Computed values

O_i defect in a TiN(001)/a-HfO2/TiN(001) capacitor stack with an added O areal density of 5.2 nm⁻², z = 9.4 Å from the electrode's outer plane, interface 2, within a-HfO2, 8.6×10¹³ cm⁻² | hybrid DFT (HSE06) (remark: one site in one model; includes a wider rearrangement of the stack; a lone defect's would differ; only one void was searched; not checked against measurements) | formation energy with E_F at the electrode Fermi level, relative to O2 molecules: -0.60 eV
gas-phase reaction Al(acac)I2 → Al(CH3C(O)CHC(CH2)O)I2 + H, acac: acetylacetonate | a collision-limit estimate on r2SCAN-D4//PBE0-D3(BJ) with Lindemann falloff (remark: not checked against measurements) | log10 of the upper-bound rate coefficient in s⁻¹ (300 °C, 100 Pa N2 buffer gas): -16.8
electron-induced dipolar dissociation of gaseous NbO2 into O⁻ and NbO⁺ | CCSD(T)//ωB97X-D3(BJ) (remark: not checked against measurements; some of this molecule's thresholds have a large triples correction) | thermodynamic threshold (T = 0 K): 12.44 eV
layered hexagonal (held flat) AlN with Sc on 41.7% of the cation sites, with the dopants filling whole columns along c, stress-free, Al28Sc20N48 cell | r2SCAN+rVV10 | volume per cation: 22.43 Å³ | ratio of lattice constants c/a: 1.261
2H-MoS2, La incorporated on the Mo sublattice | DD-RSH-CAM | nearest-neighbour La–S distance, charge state 0: 2.69 Å | magnitude of the La displacement from its lattice site for defect charge 0: 0.01 Å | nearest-neighbour La–S distance, charge state -1: 2.69 Å | magnitude of the La displacement from its lattice site for defect charge -1: 0.01 Å | nearest-neighbour La–S distance, charge state -2: 2.69 Å | magnitude of the La displacement from its lattice site for defect charge -2: 0.02 Å
third transition state in the aqueous cleavage of the Sn-O bond of Sn(CH3)(OH)2-OSn(OH)2CH3 (a cluster model of a tin-oxo resist) by HF2⁻ with NH4⁺, 3 further explicit waters, etchant at 1 mol/L, its parts already together, a path on which the metal first binds the new group; at this point: 2 H transfers | ωB97M-V/SMD//B3LYP-D4 | WBI of the Sn–O bond to the leaving group: 0.33 | intrinsic atomic orbital partial charge on the central tin atom: 1.88 e | intrinsic atomic orbital (IAO) charge of the departing oxygen: -0.90 e
W (space group Im-3m), Al migration by the vacancy mechanism, path: the lowest for long-range travel, on W's site, paired with a vacancy of W | DFT (PBEsol) (remark: this method missed its lab check) | energy barrier to migration with the cell volume changed hydrostatically by -1.5%: 1.961 eV | energy barrier to migration with the cell volume changed hydrostatically by +1.5%: 1.916 eV | activation energy for migration in the most favorable orientation, (110) biaxial strain of -2%: 1.847 eV | activation energy for migration in the most favorable orientation, (110) biaxial strain of +2%: 1.825 eV | migration energy at -1% strain under uniaxial stress along [100], most favorable orientation: 1.930 eV | migration energy at +1% strain under uniaxial stress along [100], most favorable orientation: 1.921 eV
α-Al2O3 (space group R-3c), native O interstitial, total magnetic moment 2 μB for q = +2 and 1 μB for q = +1 | HISS + one-dimensional multiphonon theory with HSE06 coupling (remark: the same atoms are lower as another defect; the spin is unsure; such values missed their lab check badly, and real capture can be far faster) | direct NMP hole capture cross section, 300 K, charge state +1: 2.2e-21 cm²
gas-phase reaction Ge(OtBu)4 + H2S → Ge(OtBu)3(SH) + tBuOH | PBE0-D3(BJ) (remark: not checked against measurements; the barrier from the reactants' complex may be much higher) | enthalpy of activation at 298 K (one step, relative to separated reactants): 90.6 kJ mol⁻¹ | Eyring activation entropy of one step at 298 K and 1 bar, with separated reactants as reference: -159 J/(mol K)
H diffusion from a deeper to a shallower site at Ni/Si-terminated NiSi(010), axes b < a < c, 1.7 H atoms/nm², from its most stable site up to 2.15 Å deep to that on the surface, no tunneling | rev-vdW-DF2 + harmonic transition-state theory (remark: not checked against measurements) | base-10 logarithm of the rate constant in s⁻¹ at 200 °C: 12.0 | base-10 logarithm of the rate constant in s⁻¹ at 300 °C: 12.2 | base-10 logarithm of the rate constant in s⁻¹ at 400 °C: 12.4
a-In–Ga–Zn–O with cation ratio In:Ga:Zn = 2:2:1, In atom (bonded to 6 O; 2.99 Å from the defect) at interstitial H (charge -1; as H on metal; nearest metals Ga at 1.8 Å, In at 2.0 Å, In at 2.7 Å, In at 3.0 Å and Ga at 3.0 Å) | DFT (r2SCAN) (remark: such values missed their lab check, which had only other elements; a learned potential made the glass; usually not the lowest form at this charge) | indium-115 quadrupolar coupling C_Q: -284 MHz | quadrupolar asymmetry parameter η_Q: 0.65
elementary step SiCl2N(CH3)2(ad) → N(CH3)2(ad) + SiCl2(ad) on TiSi(210) terminated by Si atoms (axis order b < c < a) | optB88-vdW//rev-vdW-DF2 (remark: the same calculation in rev-vdW-DF2 missed its lab check) | activation energy (E_a) relative to the adsorbed reactant state: 0.71 eV
gaseous TaCl4(AsH3), name: (arsine)tetrachlorotantalum | ωB97M-V//ωB97X-D3(BJ) (remark: not checked against measurements) | adiabatic electron affinity E_ea: 2.00 eV
the gas-phase ion-pair formation e⁻ + Ru(O)H2 → Ru(O)H⁺ + H⁻ + e⁻ | B2GP-PLYP-D3(BJ)//ωB97X-D3(BJ) (remark: not checked against measurements; a ground state's spin is unsure) | thermodynamic threshold (T = 0 K): 11.22 eV
amorphous In-Ga-Zn oxide (In:Ga:Zn = 3:2:1), Zn atom (neighbours O at 1.93, 1.96 and 2.05 Å; nearest metal Ga at 2.48 Å; 2.25 Å from the defect) at an O vacancy (charge +1; the missing O was bonded to 1 In, 1 Ga and 2 Zn; nearest metals Ga at 1.9 Å, Zn at 2.2 Å, Zn at 2.2 Å, In at 2.4 Å and In at 3.5 Å) | HSE06 on r2SCAN geometries (remark: a learned potential made the glass; it may ionize in a larger cell; this form is never the stable one in HSE06) | N_s↑ − N_s↓ in the atom's PAW sphere: 0.076 electrons | n_p↑ − n_p↓ within the atomic PAW sphere: 0.071 electrons | local d spin magnetization in the PAW sphere: 0.010 electrons
cubic Laves phase LaAl2 (space group Fd-3m) | LAK (remark: not checked against measurements) | Sharvin conductance per unit area through the (001) plane: 0.446 ×10¹⁵ S/m² | Sharvin conductance per unit area through the (110) plane: 0.442 ×10¹⁵ S/m² | Sharvin conductance per unit area through the (111) plane: 0.446 ×10¹⁵ S/m² | orientation-averaged ballistic conductance per unit area: 0.446 ×10¹⁵ S/m²
gas-phase DEA reaction MnH(CO) + e⁻ → Mn(CO)⁻ + H | r2SCAN-D4//ωB97X-D3(BJ) (remark: not checked against measurements) | thermodynamic threshold (T = 0 K): 2.18 eV
hydroxylated monoclinic ZrO2(-111) surface (4.5 bridging OH/nm²), surface O atom (bonded to O and 3 Zr; 2.7 Å below the adsorbate-free surface's top heavy atom) beside reacted XeF2 (split into Xe (with no bond to the surface) and 2 × F (on Zr)), surface coverage 0.75 nm⁻² | r2SCAN+rVV10 (remark: other products may be lower) | d(O–O): 1.46 Å | shortest O–Zr bond: 2.26 Å | maximum O–Zr bond length: 2.36 Å
Ir4Si5 (space group P21/m), relaxed using the r2SCAN functional, b the shortest axis and c the longest | LAK + Boltzmann transport with a constant mean free path (remark: the same calculation in r2SCAN missed its lab check; so anisotropic that a polycrystal's value can lie far from the mean) | ordinary R_H at 295 K (low-field limit, directional average, negative if electron-like): -4.46 ×10⁻¹⁰ m³/C
GaAs (F-43m) at a substitutional Zn doping level of 6.9×10²⁰ cm⁻³ (Ga-site dopant fraction x = 3.12%), periodic dopants in the neutral charge state, lattice vectors of the r2SCAN-relaxed undoped host, spin-orbit effects omitted | DFT (r2SCAN) (remark: not checked against measurements) | distance of E_F below the VB edge (undoped host, equal number of holes, jellium countercharge): 0.224 eV
two-atom system of uncharged Li and V in free space, b = 0 trajectory on the lowest electronic state found, as a function of relative translational energy | scalar-relativistic Hartree-Fock (remark: not checked against measurements) | distance of closest approach at 1000 eV: 0.2561 Å | distance of closest approach at 3000 eV: 0.1417 Å
4H-SiC (space group P63mc), interstitial O, net spin 1 μB at charge -1 and 0 μB at charge -2, in a metastable form at charge -1 | DD-r2SCAN (remark: one charge is never the lowest (negative U); such values missed their lab check) | vertical emission energy for radiative capture of an electron by the defect in charge state -1: 1.44 eV | E_opt (vertical), electron photoionization to the conduction band from charge -2: 2.99 eV | vertical optical emission energy, defect to valence band, charge -2 before capture: 0.51 eV | optical ionization energy (vertical) for hole detrapping from charge -1: 2.06 eV
ZnSrSi (space group P63/mmc), at the r2SCAN equilibrium geometry | r2SCAN+SOC + Boltzmann transport with a constant mean free path (remark: not checked against measurements) | transverse orbital magnetoresistance ratio averaged over three axes for field times mean free path of 100 T nm: 2.1 % | transverse orbital magnetoresistance ratio averaged over three axes for field times mean free path of 1000 T nm: 78 % | longitudinal orbital MR (three-axis average, field × mean free path = 100 T nm): 0.059 % | longitudinal orbital MR (three-axis average, field × mean free path = 1000 T nm): 1.6 %
CH3CH2C(O)CHCHCHCH* → CH3CH2C(O)CHCHCHC* + H* on Ru(0001) | RPBE//rev-vdW-DF2 | activation energy (E_a) relative to the adsorbed reactant state: 0.40 eV
gas-phase dissociative electron attachment e⁻ + PMe2(NCO) → PMe(NCO) + CH3⁻ | B2GP-PLYP-D3(BJ)//ωB97X-D3(BJ) (remark: not checked against measurements) | thermodynamic threshold (T = 0 K): 3.00 eV
freestanding (100)-oriented cubic fluorite CeO2 (Fm-3m) film 6 cation layers thick, 4 H2O adsorbed on each surface per 29 Å² cell | r2SCAN+rVV10 (remark: this method missed its lab check) | γ_surf (mean of both faces, relative to the crystal and free H2O at 0 K): -0.81 J/m² | average adsorption energy E_ads per H2O molecule, referenced to the clean slab (negative if favourable): -1.256 eV
a-InGaZnO4 (cooling rate 270 K/ps), O atom (bonded to 1 In and 2 Ga; 2.93 Å from the defect) at interstitial H (charge -1; as H on metal; nearest metals Zn at 1.6 Å, In at 2.1 Å, Ga at 2.3 Å, Ga at 2.9 Å and Ga at 3.0 Å) | LAK on r2SCAN geometries (remark: such values missed their lab check; a learned potential made the glass; usually not the lowest form at this charge) | ¹⁷O C_Q: 4.35 MHz
N/Mo(111) penetration TS, 1.9 N/nm², most stable surface site ↔ most stable subsurface site within the top 2.15 Å | rev-vdW-DF2 | lower frequency of the two N modes orthogonal to the reaction coordinate in a rigid host: 595 cm-1 | ν_⊥(N) (higher of two modes perpendicular to the path, fixed host): 666 cm-1
clean 2×1 surface of pseudomorphic Si0.75Ge0.25(001) with the Si in-plane lattice parameter (in-plane strain −1.0%), reaction BH3(g) → BH2* + H* (dissociative adsorption) at the two atoms of one dimer (bare Si and bare Si), 2.36 nm² simulation cell | HSE06-D3(BJ)//r2SCAN+rVV10 (remark: not checked against measurements; one random arrangement of the alloy) | adsorption energy before reaction (negative if bound): -2.11 eV | reaction energy relative to the separated reactants: -2.02 eV
atomic H adsorbed on Rh(111) precovered with 6.0 N per nm², 1.01 nm² cell | rev-vdW-DF2 (remark: the layer rearranges into a lower form than its reference) | sum of net atomic Bader charges over the adsorbate: -0.13 e | work-function difference between the surface with and without the adsorbate: 0.00 eV | largest harmonic frequency of the adsorbed species: 1156 cm-1
the reaction W((CH3)3CN)2(N(CH3)2)2* → W((CH3)3CN)2(CH3NCH2)(N(CH3)2)* + H* on Si-terminated tetragonal WSi2(112) | r2SCAN+rVV10//rev-vdW-DF2 (remark: this method puts whole depositions too far uphill) | Δ_rE for separately adsorbed species: -0.51 eV
an extra Cu atom in amorphous Na2Si2O5, charge -1, Fermi level at mid-gap, mean over cells' lowest sites | DFT (r2SCAN) (remark: not checked against measurements; a learned potential made the glass) | solution energy with respect to elemental bulk Cu: 3.51 eV | solution energy relative to an isolated Cu atom: -0.39 eV